First-principles data

formula, space group, system, theory, remark, result, experiment
GaInSb2, P3m1, "neutral In-on-Ga antisite, 36-atom cell", LDA, -, mean outward displacement of first-shell atoms from the defect site 0.126 Å; maximum atomic displacement in the host lattice 0.127 Å, -
ZrNiSi2, No. 31, -, PET-OMat-S (machine-learned potential), -, modulus of rigidity (Hill average) 63.51 GPa; E_Hill 165.4 GPa, -
HfZrTiN3, No. 107, "oxygen substituting for nitrogen (next to 4 Hf, 1 Ti and 1 Zr), 6.67% O doping", LDA, -, mean density of states in a window of roughly ±0.4 eV centred on EF 0.378 states/eV per atom, -
ordered Tl3Ta0.5Nb0.5Se4, No. 215, -, PET-MAD-S 1.6 (machine-learned potential), -, volume per atom 32 Å³ per atom, -
NiCu3(11-20) surface, No. 166, 3.7 Å thick layer, r²SCAN, -, mean density of states in a window of roughly ±0.2 eV centred on EF 0.479 states/eV per atom; spin polarization near the Fermi level -34.72 %; largest local magnetic moment (spin contribution) 0.695 Bohr magnetons, -
Mg5ZnO6, No. 10, "phosphorus substituting for oxygen (site 1 of 4), 1-in-12 replacement", GGA-PBE, "doubtful: the moment doesn't fit the electron count, so bands are partly filled on this k-mesh", M_tot per cell 0.773 Bohr magnetons; largest local magnetic moment (spin contribution) 0.232 Bohr magnetons, -
Ti2HfCN2, No. 164, "zirconium substituting for titanium, 1-in-8 replacement", r²SCAN, -, mean density of states in a window of roughly ±0.4 eV centred on EF 0.314 states/eV per atom, -
tetragonal WSi2(001) surface, -, 7.8 Å thick layer, GGA-PBEsol, -, E_surf 2.8 J/m², -
GeS2(0001) surface, No. 154, 9.2 Å thick layer, r²SCAN, doubtful: it includes the strain energy of another functional's geometry, E_surf 0.6 J/m², -
cubic SiP2(001) surface, -, 11.4 Å thick layer, r²SCAN, doubtful: it includes the strain energy of another functional's geometry, E_surf 0.6 J/m², -
ordered Sn0.75Ge0.25S1.5Se0.5, No. 1, -, GGA-PBEsol, -, transverse elastic wave velocity in the polycrystal 1.438 km s⁻¹; Debye temperature (elastic) 157.5 K, -
CrB-type YGe(010) surface, -, 10.8 Å thick layer, GGA-PBE, -, E_surf 0.9 J/m², -
AlBN2, No. 156, "silicon substituting for boron (site 1 of 4), 25% Si doping", r2SCAN+D3(BJ)-ATM, -, M_tot per cell 1 Bohr magnetons; largest local magnetic moment (spin contribution) 0.134 Bohr magnetons, -
R8 Ge(11-20) surface, -, 11.1 Å thick hydrogen-passivated film, GGA-PBE, doubtful: it includes the strain energy of another functional's geometry, surface energy referenced to the bulk and molecular H2 0.525 J/m², -
ordered In0.6Al0.4P0.4As0.6(010) surface, No. 8, 8.3 Å thick layer, r²SCAN, -, electron affinity χ 3.9 eV, -
Hf3ZrO8, P-4m2, "Ta substituting for Hf (site 2 of 2), 1 in 12", GGA-PBEsol, -, theoretical largest spacing between adjacent energy levels near the Fermi level 3.977 eV; theoretical ε(lowest unoccupied) − ε(highest occupied) 0.000 eV, -
NiCr2Te4, No. 12, -, MACE-MPA-0 (machine-learned potential), -, enthalpy of formation -0.2 eV/atom, -
C, Fd-3m, "(111) surface, 22.7 Å film, hydrogen-capped", GGA-PBE, -, electron affinity χ 0.8 eV, -
Sc3In2N5, C2/m, -, SevenNet-0 (machine-learned potential), -, volume per atom 12 Å³ per atom, -
ordered In0.6Al0.4P0.6As0.4(11-20) surface, No. 160, 4.1 Å thick layer, WC, -, electron affinity χ 3.5 eV, -
InGa2SbAs2(11-20) surface, No. 156, 6.3 Å thick layer, LDA, -, avg. NN distance rNN 2.493 Å; z_max − z_min of the slab's atomic positions 4.838 Å; shortest interatomic distance 2.405 Å, -
MoSSe, P3m1, "sheet, 3 layers", LDA, doubtful, IP 4.9 eV, -
wurtzite AlN, P63mc, "(10-10) surface, 13.5 Å film", LAK, -, theoretical energy band gap 3.1 eV, "bulk AlN (adamantine, P63mc): band gap 6.2 eV (300 K)"
HfSiC2, No. 156, "lanthanum substituting for hafnium (site 3 of 3), 1-in-12 replacement", HSE06@PBE, doubtful, theoretical largest spacing between adjacent energy levels near the Fermi level 1.103 eV, -